DFT results

We ran DFT (r2SCAN) on an orthorhombic Zr3GeSi(120) slab (space group No. 65) and found that its specific surface energy is 2.0 J m⁻². When cubic MgZr3 (space group No. 223) is calculated with DFT (r2SCAN), the volume per atom is 23 Å3/atom. We ran DFT (r2SCAN) on tetragonal Sm3Mg2In (space group No. 123) and found that its volume per atom is 28 Å3/atom. When orthorhombic Gd3AlO6 (space group No. 36) is calculated with hybrid DFT (HSE06) (remark: without scattering by spins), the lattice thermal conductivity along the a axis at 300 K from the Boltzmann transport equation with HSE06 is 3.93 W m⁻¹ K⁻¹, the κL along b at 300 K (BTE, HSE06) is 2.96 W m⁻¹ K⁻¹, the BTE-predicted c-direction phonon thermal conductivity κph at 300 K in HSE06 is 5.30 W m⁻¹ K⁻¹, the Tr(κL)/3 of the isotope-pure crystal at 300 K from the phonon Boltzmann equation with HSE06 is 4.08 W m⁻¹ K⁻¹ and the lattice thermal conductivity along the most conductive direction at 300 K from the Boltzmann transport equation with HSE06 is 5.30 W m⁻¹ K⁻¹. When BaSnSb2 (space group I4/mcm) is calculated with r2SCAN+rVV10, with independent particles, the film extinction coefficient at 193 nm is 2.17 and the film n at 193 nm is 0.98. When monoclinic La4SnTe3 (space group No. 13) is calculated with DFT (r2SCAN), the bulk modulus B is 54 GPa. We ran Boltzmann equation in the hybrid HSE06 on LiGeBO4 (space group I-4) and found that its κC/(κP + κC) at 300 K (phonon BTE, HSE06) is 0.66 %, its HSE06 Boltzmann-transport lattice thermal conductivity anisotropy (highest/lowest direction) at 300 K is 1.01, its lowest directional lattice thermal conductivity at 300 K from the Boltzmann transport equation with HSE06 is 20.24 W m⁻¹ K⁻¹, its average fractional linewidth Γ/ω at T = 300 K from the HSE06 phonon BTE is 0.89 % and its orientation-averaged phonon thermal conductivity at 300 K calculated with the HSE06 hybrid functional is 20.28 W m⁻¹ K⁻¹. We ran DFT (r2SCAN) on hexagonal CaAg2Al3 (space group No. 191) and found that its bulk modulus B is 81 GPa.